4H-SiC slab with a bare (112̄0) face, Si atom (bonded to 3 C and Cl) of intact adsorbed SiMe3Cl, coverage 0.93 per nm² by r2SCAN+rVV10 (remark: at best metastable, as a reacted form is lower) → smallest bond length d(Si–C) 1.85 angstrom, longest Si-C bond distance 1.86 angstrom, r(Si-Cl) 2.18 angstrom, height above the topmost non-hydrogen atom of the adsorbate-free surface 3.4 angstrom